At the DFT-r2SCAN level, a random solid solution of Ti0.5V0.5Al3 (space group I4/mmm, #139) shows a mixing energy of 6.0 meV/atom, an interaction parameter of 0.095 eV per shared site, a density of 3.60 g/cm³ and a volume above Vegard's law of 0.0 %.
At the DFT-HSE06 level, the (100) facet of tetragonal AlKTe2 (space group I4/mcm, #140) (Te termination above KAl, from the bulk band edges) shows an electron affinity of 3.44 eV.
At the DFT-HSE06 level, Pd migration by the interstitial mechanism in SiC (3C, charge 0) (remark: this method missed its lab check) shows a migration barrier (in all three dimensions) of 1.94 eV.
At the DFT-r2SCAN level, dilute-limit Cr incorporation in B2 RuSi (remark: it replaces Si; with a chemical potential of -1.3 eV for the replaced atom) shows a heat of solution from its element of -0.76 eV.
At the DFT-r2SCAN level, the (110) facet of monoclinic V3Ga2MgO8 (space group C2/m, #12) (V termination above Ga, from the bulk band edges) shows an ionization energy of 4.34 eV.
According to RPA+ on r2SCAN's orbitals, bromine hopping between interstitial positions in diamond-cubic C (q=+1) (remark: not checked against measurements) has a migration barrier (in all three dimensions) of 5.41 eV.
According to DFT-r2SCAN, a random solid solution of IrAs1.5P1.5 (space group Im-3, #204) has a volume of 17.8 Å³ per atom.
At the r2SCAN with HSE06 band edges level, V(Ir) in orthorhombic IrS2 (space group Pnma, #62) (Wyckoff 4c, x = 0.3, y = 0.25, z = 0.06, in the chemical potential limit that most favors the defect) (remark: further charges may be stable) shows a formation energy with Fermi level in mid gap of 1.30 eV.
According to DFT-r2SCAN, the (010) facet of orthorhombic Zr2Se (space group Pnnm, #58) (Zr termination above ZrSe) has a tensile surface stress averaged over directions of 0.9 N/m.
According to HSE06 on a learned potential's paths, copper vacancy migration in wurtzite-stannite ZnCu2SiS4 (ion charge: 1, path: the easiest) has a migration barrier of 0.88 eV.
At the r2SCAN+rVV10 with HSE06 band edges level, In(Zn) in rhombohedral In2Zn3Se6 (space group R3, #146) (in the growth regime where the defect forms most readily) shows a formation energy with Fermi level at valence band top (charge +1) of -1.16 eV and a formation energy with Fermi level at valence band top (charge 0) of 0.71 eV.
At the r2SCAN with HSE06 band edges level, Nb(Hf) in orthorhombic-I HfO2 (space group Pbca, #61) shows an emission width at 300 K (hole capture at charge 0) of 0.63 eV.
At the DFT-HSE06 level, the (1-11) facet of triclinic Zr3As4O20 (space group P-1, #2) (O termination above 2 O (out of 3 O), O (out of 3 O) and As, from the bulk band edges) shows an electron affinity of 6.12 eV.
At the r2SCAN+rVV10 with HSE06 band edges level, Si(As) in hexagonal CaAs (space group P-62m, #189) (Wyckoff site 2e at 0, 0, 0.29, growth conditions giving the lowest defect formation energy) (remark: further charges may be stable) shows a formation energy with Fermi level at valence band top (charge +2) of 2.48 eV, a formation energy with Fermi level at valence band top (charge +1) of 2.02 eV, a formation energy with Fermi level at valence band top (charge 0) of 2.10 eV and a formation energy with Fermi level at valence band top (charge -1) of 2.54 eV.
According to DFT-r2SCAN, La2ZnO4 (space group C2/m) has a nearest neighbours (Zn–O) of 1.83 Å and a nearest neighbours (La–O) of 2.36 Å.
According to DFT-r2SCAN, the (100) facet of orthorhombic SnNiEr (space group Pnma, #62) (Er termination above NiSn) has a surface energy of 1.42 J/m².
According to DFT-r2SCAN, the (102) surface of RbNdTa2O7 (space group P4/mmm) (ending in half a plane of O over O and O) has an outer atoms move out from slab middle (O) of -0.45 Å.
According to DFT-HSE06, gold hopping between interstitial positions in Ge (q=+1) has a migration barrier (in all three dimensions) of 0.15 eV.
According to DFT-r2SCAN, the O(N)-V(N) associate in sinoite (Si2N2O) (remark: v_N can rearrange into a lower defect) has a binding energy (positive if they attract) (O_N(+1) + v_N(+1) → O_N–v_N(+2)) of -0.56 eV, a binding energy (positive if they attract) (O_N(+1) + v_N(-1) → O_N–v_N(0)) of 2.19 eV, a binding energy (positive if they attract) (O_N(0) + v_N(-1) → O_N–v_N(-1)) of 1.60 eV and a binding energy (positive if they attract) (O_N(-1) + v_N(-1) → O_N–v_N(-2)) of 0.52 eV.
At the DFT-r2SCAN level, a dilute La solute in δ-AuSn (space group P63/mmc) (remark: it replaces Sn) shows a heat of solution at saturation of 1.19 eV and a change of volume of 11.7 Å³ per solute atom.
At the DFT-r2SCAN level, the (100) facet of tetragonal NiLaPN (space group P4/nmm, #129) (NiLaPN termination above NiLaPN) shows an outer atoms move out from slab middle (La) of -0.12 Å, an outer atoms move out from slab middle (Ni) of -0.17 Å, an outer atoms move out from slab middle (P) of 0.03 Å and an outer atoms move out from slab middle (N) of -0.18 Å.
At the r2SCAN with HSE06 band edges level, Al(i) in hexagonal Al3BC3 (space group P63cm, #185) (in the growth regime where the defect forms most readily) shows a formation energy with Fermi level at valence band top (charge +3) of 0.62 eV, a formation energy with Fermi level at valence band top (charge +2) of 2.08 eV, a formation energy with Fermi level at valence band top (charge 0) of 4.93 eV, a formation energy with Fermi level at valence band top (charge -1) of 6.78 eV, a formation energy with Fermi level at valence band top (charge -2) of 9.04 eV and a formation energy with Fermi level at valence band top (charge -3) of 11.72 eV.
At the DFT-r2SCAN level, the (0001) surface of SrHgPb (space group P63mc) (ending in Hg over Pb and, on the other side, ending in Sr over Pb) shows a mean surface energy of 0.62 J/m² and a mean tensile surface stress averaged over directions of -0.2 N/m.
According to r2SCAN+rVV10, the (0001) facet of rhombohedral BaB2S4 (space group R-3c, #167) (Ba termination above 3 S) has a surface energy of 0.30 J/m².